With harmonic transition-state theory on r2SCAN+rVV10//rev-vdW-DF2, we obtain for decomposition of adsorbed MoO(C2H5)F3 to adsorbed MoOF3 and adsorbed C2H5 on the Mo(110) surface (remark: the same calculation in rev-vdW-DF2 missed its lab check on barriers) a log10 of the forward rate constant in s⁻¹ (200 °C) of 7.9, a log10 of the forward rate constant in s⁻¹ (300 °C) of 8.8, a log10 of the forward rate constant in s⁻¹ (400 °C) of 9.5 and a log10 of the backward rate constant in s⁻¹ (300 °C, per site at unit coverages) of 2.9.
With harmonic transition-state theory on RPBE//rev-vdW-DF2, we obtain for cyclo[CH2CH2CHCHCH2CHCHCH]* + O* → cyclo[CH2CHCHCHCH2CHCHCH]* + OH* on Rh(111) (remark: a lower path, on which other bonds change too, may exist) a log10 of the forward rate constant in s⁻¹ (200 °C, per site at unit coverages) of 0.0, a log10 of the forward rate constant in s⁻¹ (300 °C, per site at unit coverages) of 2.3, a log10 of the forward rate constant in s⁻¹ (400 °C, per site at unit coverages) of 3.9 and a log10 of the backward rate constant in s⁻¹ (300 °C, per site at unit coverages) of 2.2.
Calculations on the reaction SiCl2N(CH3)2* → SiClN(CH3)2* + Cl* on Si-terminated hexagonal MoSi2(10-11) with harmonic transition-state theory on r2SCAN+rVV10//rev-vdW-DF2 (remark: the same calculation in rev-vdW-DF2 missed its lab check on barriers) yield a log10 of the forward rate constant in s⁻¹ (200 °C) of 8.8, a log10 of the forward rate constant in s⁻¹ (300 °C) of 9.5, a log10 of the forward rate constant in s⁻¹ (400 °C) of 10.0 and a log10 of the backward rate constant in s⁻¹ (300 °C, per site at unit coverages) of 3.3.
With harmonic transition-state theory on rev-vdW-DF2, we obtain for the fragmentation of adsorbed SiBr3CH3 into SiBr3 and CH3 adspecies on Si-terminated TiSi2(111), Strukturbericht C54 (remark: this method missed its lab check on barriers) a log10 of the forward rate constant in s⁻¹ (200 °C) of -6.8, a log10 of the forward rate constant in s⁻¹ (300 °C) of -3.2, a log10 of the forward rate constant in s⁻¹ (400 °C) of -0.7, a log10 of the backward rate constant in s⁻¹ (300 °C, per site at unit coverages) of -6.7 and a log10 of the reaction probability per collision from the gas (300 °C) of -16.4.
Calculations on the reaction CCHCH2CHCCH2CH2CO* + O* → CCHCH2CHCCHCH2CO* + OH* on Ir(111) with harmonic transition-state theory on RPBE//rev-vdW-DF2 yield a log10 of the forward rate constant in s⁻¹ (200 °C, per site at unit coverages) of -0.5, a log10 of the forward rate constant in s⁻¹ (300 °C, per site at unit coverages) of 1.9, a log10 of the forward rate constant in s⁻¹ (400 °C, per site at unit coverages) of 3.6 and a log10 of the backward rate constant in s⁻¹ (300 °C, per site at unit coverages) of 3.5.
Calculations on F–H bond scission of HF* to F* + H* over the Al/Rh termination of RhAl(110) with harmonic transition-state theory on RPBE//rev-vdW-DF2 yield a log10 of the forward rate constant in s⁻¹ (200 °C) of 9.4, a log10 of the forward rate constant in s⁻¹ (300 °C) of 9.8, a log10 of the forward rate constant in s⁻¹ (400 °C) of 10.0, a log10 of the backward rate constant in s⁻¹ (300 °C, per site at unit coverages) of 2.4 and a log10 of the reaction probability per collision from the gas (300 °C) of -3.2.
Calculations on *SiH2Cl → *SiH2 + *Cl on the Co/Si-terminated CoSi2(110) facet with harmonic transition-state theory on r2SCAN+rVV10//rev-vdW-DF2 (remark: the same calculation in rev-vdW-DF2 missed its lab check on barriers) yield a log10 of the forward rate constant in s⁻¹ (200 °C) of 6.7, a log10 of the forward rate constant in s⁻¹ (300 °C) of 7.8, a log10 of the forward rate constant in s⁻¹ (400 °C) of 8.6 and a log10 of the backward rate constant in s⁻¹ (300 °C, per site at unit coverages) of 7.1.
With harmonic transition-state theory on r2SCAN+rVV10//rev-vdW-DF2, we obtain for *AlClF → *AlCl + *F on the Al/Co-terminated CoAl(110) facet (remark: the same calculation in rev-vdW-DF2 missed its lab check on barriers; the slab's lower magnetic state isn't used) a log10 of the forward rate constant in s⁻¹ (200 °C) of 5.2, a log10 of the forward rate constant in s⁻¹ (300 °C) of 6.5, a log10 of the forward rate constant in s⁻¹ (400 °C) of 7.4 and a log10 of the backward rate constant in s⁻¹ (300 °C, per site at unit coverages) of 11.2.
Calculations on bond cleavage in CH2CH* yielding CH2C* + H* on ε-TaN(10-11) terminated by N atoms with harmonic transition-state theory on optB88-vdW//rev-vdW-DF2 (remark: the same calculation in rev-vdW-DF2 missed its lab check on barriers) yield a log10 of the forward rate constant in s⁻¹ (200 °C) of 5.3, a log10 of the forward rate constant in s⁻¹ (300 °C) of 6.8, a log10 of the forward rate constant in s⁻¹ (400 °C) of 7.9 and a log10 of the backward rate constant in s⁻¹ (300 °C, per site at unit coverages) of 1.9.
With harmonic transition-state theory on optB88-vdW//rev-vdW-DF2, we obtain for the reaction CH3CH* → CH2CH* + H* on Ru/Si-terminated CsCl-type RuSi(110) (remark: the same calculation in rev-vdW-DF2 missed its lab check on barriers) a log10 of the forward rate constant in s⁻¹ (200 °C) of 8.6, a log10 of the forward rate constant in s⁻¹ (300 °C) of 9.3, a log10 of the forward rate constant in s⁻¹ (400 °C) of 9.8 and a log10 of the backward rate constant in s⁻¹ (300 °C, per site at unit coverages) of 7.7.
With harmonic transition-state theory on r2SCAN+rVV10//rev-vdW-DF2, we obtain for the reaction dmpd* + O* → CH3C(CH2)CC(CH2)CH3* + OH* on Ru(10-11) (dmpd: 2,4-dimethylpentadienyl) (remark: the same calculation in rev-vdW-DF2 missed its lab check on barriers) a log10 of the forward rate constant in s⁻¹ (200 °C, per site at unit coverages) of -1.2, a log10 of the forward rate constant in s⁻¹ (300 °C, per site at unit coverages) of 1.3, a log10 of the forward rate constant in s⁻¹ (400 °C, per site at unit coverages) of 3.2 and a log10 of the backward rate constant in s⁻¹ (300 °C, per site at unit coverages) of 2.0.
With harmonic transition-state theory on RPBE//rev-vdW-DF2, we obtain for the HfSi(210) surface reaction SiCl3I* → SiCl3* + I* (Si-terminated slab, cell edges b < c < a) (remark: an adsorbate has partly split; the barrier may be too low, as DFT didn't follow the whole path; it probably has a faster way to split) a log10 of the forward rate constant in s⁻¹ (200 °C) of 10.6, a log10 of the forward rate constant in s⁻¹ (300 °C) of 10.9 and a log10 of the forward rate constant in s⁻¹ (400 °C) of 11.1.